* InCoTi2 (#12), (100) slab, 18.5-Å-thick slab: DFT (r2SCAN) mean distance to the nearest neighbour 2.440 Å, distance between the film's outermost nuclei 17.78 Å, shortest distance between two atoms 2.173 Å
* FeYSi (#129): PET-OMat-S (machine-learned potential) energy of formation -0.64 eV per atom
* Sn2Ir2Ba (#67), iridium-site platinum (4-fold site), 1 out of 12: optB88-vdW density of states within about 0.4 eV of the Fermi level 0.640 states/eV per atom
* ordered NaBr0.2I0.8 (#139): PET-MAD-S 1.6 (machine-learned potential) (remark: without LO-TO splitting) top optical phonon 187 cm⁻¹
* CuAs7PS7Br (#14), bromine-site chlorine, 1 out of 4: HSE06+D3(BJ) substitution energy -0.19 eV
* Cu3AsSe4 (#215): hybrid DFT (HSE06) Poisson's ratio (Hill average) 0.323
* Sn2Ge3Si7 (#8): r2SCAN+SOC calculated widest gap near the Fermi level 0.399 eV, calculated gap between filled and empty levels 0.399 eV
* Ga2S2Se (I41md), neutral S vacancy, 40-atom cell, from the pure elements: DFT-PBEsol defect formation energy 2.21 eV
* platinum digermanide (#225): DFT-PBEsol bulk modulus 131 GPa
* calcium metatantalate (#12), (010) slab, 5.7-Å-thick slab: hybrid DFT (HSE06) electron affinity 1.97 eV
* ordered Si0.5Sn0.5 (#95), (001) slab, 4.5 Å film with H-terminated surfaces: GW (G₀W₀@r2SCAN) calculated band gap 3.99 eV
* delafossite CuGaO2 (R-3m), (10-10) surface, 4.3 Å film: DFT-PBEsol surface energy 1.83 J/m²
* AgAuSn (F-43m), (110) surface, 11.3 Å film: DFT (r2SCAN) mean distance to the nearest neighbour 2.756 Å, distance between the film's outermost nuclei 9.537 Å, shortest distance between two atoms 2.717 Å
* awaruite (Ni3Fe): DFT-PBEsol bulk modulus 223 GPa
* ordered PbS0.25Se0.75 (#65), selenium-site iodine (site 1 of 2), 1 out of 12: hybrid DFT (HSE06) (remark: doubtful) substitution energy 0.93 eV
* CoCuIn3 (P3m1), (11-20) surface, 4.4 Å film: DFT (LDA) calculated band gap 0.00 eV